r²SCAN+rVV10 gives C9H6N2O2S (P-1) a H–N nearest-neighbor distance of 1.03 Å, a C–H nearest-neighbor distance of 1.08 Å, a C–O nearest-neighbor distance of 1.22 Å, a C–N nearest-neighbor distance of 1.33 Å, a minimum C–C interatomic distance of 1.35 Å and a C–S nearest-neighbor distance of 1.75 Å.

DFT-r2SCAN gives potassium chromium hydride (K3CrH7) (Fmm2, No. 42) a Cr–H nearest-neighbor distance of 1.64 Å and a K–H nearest-neighbor distance of 2.56 Å.

DFT-r2SCAN gives Dy2Si2O7 (P-1) a Si–O nearest-neighbor distance of 1.59 Å and a Dy–O nearest-neighbor distance of 2.19 Å.

DFT-r2SCAN predicts that AgPdIrO6 (P-31c) has an Ir–O nearest-neighbor distance of 1.92 Å, a Pd–O nearest-neighbor distance of 1.99 Å and an Ag–O nearest-neighbor distance of 2.27 Å.

r²SCAN+U gives RbRa2Fe2F9 (P1) a Fe–F nearest-neighbor distance of 1.96 Å, a Ra–F nearest-neighbor distance of 2.72 Å and a Rb–F nearest-neighbor distance of 2.85 Å.

r²SCAN+rVV10 gives AgBaAsTe3 (P21/m, No. 11) an As–Te nearest-neighbor distance of 2.70 Å, an Ag–Te nearest-neighbor distance of 2.88 Å and a Ba–Te nearest-neighbor distance of 3.44 Å.

r²SCAN+rVV10 predicts that Cs3AlAs2 (P21/c) has an Al–As nearest-neighbor distance of 2.33 Å, a Cs–As nearest-neighbor distance of 3.55 Å and a Cs–Al nearest-neighbor distance of 3.62 Å.

r²SCAN+U predicts that K2Co3ScF12 (C2/m) has a Co–F nearest-neighbor distance of 1.89 Å, a Sc–F nearest-neighbor distance of 2.00 Å and a K–F nearest-neighbor distance of 2.75 Å.

DFT-r2SCAN gives the Mg-Rh-Pt compound MgRh2Pt (Imma, No. 74) a Mg–Pt nearest-neighbor distance of 2.72 Å, a Mg–Rh nearest-neighbor distance of 2.72 Å and a minimum Rh–Rh interatomic distance of 2.72 Å.

DFT-r2SCAN predicts that the Sr-Mg-Zn compound SrMg2Zn9 (R-3m, No. 166) has a minimum Zn–Zn interatomic distance of 2.56 Å, a Mg–Zn nearest-neighbor distance of 3.02 Å and a Sr–Zn nearest-neighbor distance of 3.06 Å.

DFT-r2SCAN gives the Sr-Mg-Pd-Zn compound Sr2MgPd3Zn4 (P-4m2, No. 115) a Pd–Zn nearest-neighbor distance of 2.57 Å, a Mg–Zn nearest-neighbor distance of 2.67 Å and a Sr–Pd nearest-neighbor distance of 3.25 Å.

r²SCAN+rVV10 gives In6Se3S2 (R-3m, No. 166) an In–S nearest-neighbor distance of 2.73 Å and an In–Se nearest-neighbor distance of 2.73 Å.